DFT results

SiBr* + H* → HBr* + Si* on Mo(110)
functional: RPBE//rev-vdW-DF2
remark: not checked against measurements
surface reaction energy ΔE, each adsorbate in its own cell: 1.82 eV

Ta$_3$N$_5$ in the amorphous state, reaction Ta-N + H2O → Ta-OH + H-N of one molecule with one Ta-N bond, at one 1.91 Å bond picked as typical, with the attacked Ta bonded to 4 N, and the leaving N to 3 Ta at angles of 109° and 133° to the bond
functional: PBE0-D3(BJ) on r²SCAN+rVV10 geometries
remark: the same calculation in r2SCAN+rVV10 missed its lab check on reaction energies; a learned potential made the glass; other bonds change too; the search is unsure in glasses with a metal; the molecule splits at another bond first; the attacked bond doesn't fully break
reaction energy ΔE referenced to the isolated molecule and the bare glass, negative if favorable: -1.29 eV

otherwise H-covered Si(001) with a (2×1) reconstruction, reaction GaCl3(g) → GaCl2* + Cl* (dissociative adsorption; GaCl2 goes to the Ge atom and Cl to the Si atom) at the two atoms of one dimer (bare Si and bare Ge), 2.36 nm² cell
functional: ωB97M-V//r²SCAN+rVV10
remark: not checked against measurements
reaction energy with the separated reactants as the zero of energy, to the product: -2.77 eV

CCN(ads) → C2(ads) + N(ads) on Si-terminated RhSi(011) (MnP type, axes b < a < c)
functional: RPBE//rev-vdW-DF2
remark: not checked against measurements
surface reaction energy ΔE, each adsorbate in its own cell: 1.29 eV

clean (0001) facet of Co, reaction MoCl5 → MoCl4* + Cl* at a full inhibitor layer of 3-hexyne (bound by hexyne → C6H9* + ½ H2; 3.4 per nm²), less one molecule per cell,, 1.47 nm² cell
functional: optB88-vdW//r²SCAN+rVV10
remark: not checked against measurements; its electronic state is in doubt
ΔE$_r$ for forming the adsorbed products from the non-interacting reactants: -2.41 eV

amorphous Si$_3$N$_4$ surface bearing 4.3 fluorine atoms and 4.3 NH groups per square nanometer, etch step (*N)3SiF + HCl(g) → (*N)2SiClF + *NH (HCl breaking the Si-N back bond), at the Si that starts bonded to F at 1.58, N at 1.73, N at 1.77 and N at 1.80 Å, whose 1.77 Å bond breaks, 1.16 nm² cell
functional: RPBE//r²SCAN+rVV10
remark: not checked against measurements; its edge-sharing tetrahedra may be unusually reactive; one patch of a glass that a learned potential made; one site of one small amorphous model; the surface is metastable, as it has a lower form
product energy minus the sum of the isolated reactant energies: 0.80 eV

dissociation of adsorbed CH$_3$CH$_2$OH into adsorbed CH$_2$CH$_2$OH and H on Ru(0001) with 1.3 preadsorbed ethylbenzene molecules per nm², 1.59 nm² cell, PhEt: ethylbenzene
functional: optB88-vdW//rev-vdW-DF2
remark: not checked against measurements
surface reaction energy ΔE, each adsorbate in its own cell: 0.00 eV

Rh(CH$_3$)(PF$_3$)$_2$* + H* → Rh(PF$_3$)$_2$* + CH$_4$* step on the (211) surface of Rh
functional: RPBE//rev-vdW-DF2
remark: this method puts whole depositions too far uphill
surface reaction energy ΔE, each adsorbate in its own cell: -0.96 eV

the reaction SiH2I* → SiH2* + I* on Si-terminated TiSi(210) (axes b < c < a)
functional: rev-vdW-DF2
remark: not checked against measurements
surface reaction energy ΔE, each adsorbate in its own cell: -0.07 eV

non-crystalline SiO$_2$ with 4.1 surface OH groups per square nanometer, reaction O-H* + Mo(PhEt)2 → O-Mo(PhEt)(PhEt·H)* (Mo(PhEt)2 = bis(ethylbenzene)molybdenum), 1.45 nm² cell
functional: optB88-vdW//r²SCAN+rVV10
remark: not checked against measurements; one patch of a glass that a learned potential made; the slab has a lower form
ΔE$_r$ for forming the adsorbed products from the non-interacting reactants, with the surface annealed: -1.49 eV

the reaction SiH3N(CH3)2* → N(CH3)2* + SiH3* on Si-terminated CoSi2(111)
functional: r²SCAN+rVV10//rev-vdW-DF2
remark: not checked against measurements
surface reaction energy ΔE, each adsorbate in its own cell: -0.73 eV

reaction Rh(Me-amd)(CO)2* + H* → Rh(CO)2* + HMe-amd* on Al/Rh-terminated RhAl(110), HMe-amd: N,N'-dimethylacetamidine, Me-amd: N,N'-dimethylacetamidinate
functional: r²SCAN+rVV10//rev-vdW-DF2
remark: this method puts whole depositions too far uphill
surface reaction energy ΔE, each adsorbate in its own cell: -0.18 eV

model native oxide of W: a-WO$_3$, 4.1 OH nm⁻², reaction MoCl5 → MoCl4* + Cl* at a full inhibitor layer of bis(dimethylamino)dimethylsilane (bound by SiMe2(NMe2)2 + 2 H* → SiC4H13N* + C2H7N; 2.0 per nm²), 1.46 nm² cell
functional: HSE06-D3(BJ)//r²SCAN+rVV10
remark: not checked against measurements; a product has no bond to the surface, and might desorb; one patch of a glass that a learned potential made; other bonds change too; the reference layer relaxed to a lower form
ΔE$_r$ for forming the adsorbed products from the non-interacting reactants: -1.50 eV

AlN(0001), with NH2 on three in four of the top Al atoms and NH3 on the rest, reaction N-H* + Ru(C6H6)(chd) → N-Ru(C6H6)(chd·H)* (Ru(C6H6)(chd) = (benzene)(1,3-cyclohexadiene)ruthenium), 1.00 nm² cell
functional: optB88-vdW//r²SCAN+rVV10
remark: not checked against measurements; includes a surface proton's move; the polar slab has an unscreened field
ΔE$_r$ for forming the adsorbed products from the non-interacting reactants, with the surface annealed: 0.44 eV

formation of MoO(NH)* and O* from MoO$_2$(NH)* on the Mo/N-terminated β-Mo$_2$N(001) slab
functional: optB88-vdW//rev-vdW-DF2
remark: this method puts whole depositions too far uphill
surface reaction energy ΔE, each adsorbate in its own cell: 0.19 eV

non-crystalline InGaZnO$_4$ with 6.9 surface OH per nm², reaction O-H* + O-AlEt2* → (O)2AlEt* + C2H6 (later ligand exchange; following O-H* + AlEt3 → O-AlEt2* + C2H6; the grafted Al is bonded to one O and one OH of the surface), 1.16 nm² cell
functional: r²SCAN+rVV10
remark: not checked against measurements; one patch of a glass that a learned potential made
E$_{rxn}$ to the isolated products, best site sampled: -0.54 eV